Simulation summary

| Compound | Symmetry | Case | Theory | Result |
|---|---|---|---|---|
| MnRu2As | P4/mmm | neutral As-on-Ru antisite, 32-atom cell | PBEsol+DMFT | largest lasting magnetic moment of any d shell in the paramagnetic regime 3.440 μ_B; max. instantaneous d moment 3.623 μ_B |
| LaAuIn | Pnma | - | r²SCAN | computed VBM–CBM gap 0.00 eV |